crystal, symmetry, case, theory, remark, result, measured
tetragonal dimanganese antimonide, No. 129, -1.6% (001) biaxial strain, DFT (PBE), -, "DOS within ~0.4 eV of E_F 0.831 states/eV per atom; largest local spin magnetic moment μ_spin 3.203 Bohr magnetons; strain energy E_s 4.519 meV atom⁻¹; average in-plane normal stress (+ tensile, − compressive) -2.970 GPa", "unstrained Mn2Sb (Cu2Sb type, P4/nmm): ordered moment = 3.87 μB (for Mn, site M(II))"
NaPd2, No. 194, -1.2% (0001) biaxial strain, PET-MAD-S 1.6 (machine-learned potential), -, "strain energy E_s 2.865 meV atom⁻¹; average in-plane normal stress (+ tensile, − compressive) -2.224 GPa", -
indium monotelluride (InTe), -, "two-dimensional structure, fixed InSe cell", DFT (PBEsol), -, electron affinity χ 3.74 eV, -
CoFe2Pt, No. 47, -, DFT (r2SCAN), -, magnetization M 2.01 μB per atom, -
Ba2S6TiV, No. 164, -0.75% axial strain in the [11-20] direction, PET-OMAD-S (machine-learned potential), -, volume 21.2 A^3/atom, -
rhodium metal (Rh), No. 194, -, GFN1-xTB (tight binding), without LO-TO splitting, maximum zone-center phonon frequency (no LO-TO splitting) 191 cm-1, -
matlockite (PbFCl), P4/nmm, -, RPBE, -, effective mass of electrons 0.48 m_0, -
Ag2CoCu2, No. 160, -, DFT (r2SCAN), -, magnetization M 0.39 μB per atom, -
Mg5S4Te, No. 119, -, DFT (PBEsol), -, directionally averaged hole effective mass (harmonic mean) 0.609 m_0, -
Cd2S3SeZn2, No. 156, -, DFT (PBE), doubtful, average high-frequency dielectric constant 6.443; static refractive index n(0) averaged over directions 2.538, -
VTi3Si2Ge2, Pmmm, -, DFT (PBEsol), -, DOS within ~0.2 eV of E_F 0.667 states/eV per atom, -
half-Heusler NiSbSc, No. 216, -, PBEsol+U, -, longitudinal acoustic velocity (polycrystalline average) 5.478 km/s; S-wave velocity of the polycrystalline material 3.175 km/s; Debye temperature Θ_D from the average sound velocity 400.9 K, -
CSiTa, No. 153, -, DFT (PBEsol), -, DOS within ~0.2 eV of E_F 0.321 states/eV per atom, -
Ga2AlP3, P3m1, +2% biaxial strain in the (0001) plane, DFT (PBEsol), -, lowest q = 0 optical phonon frequency ν_opt (minus sign if imaginary) 73.52 cm-1, -
BiCo2Ti, No. 225, -, PET-OMat-S (machine-learned potential), doubtful: the cell is unstable against strain in DFT, stiffness matrix element C11 109.2 GPa; stiffness matrix element C12 131.0 GPa; stiffness matrix element C44 23.07 GPa, -
BiLuO3, No. 156, -, GW (G0W0@PBE), doubtful, calculated lowest direct band-gap energy E_dir 2.449 eV, -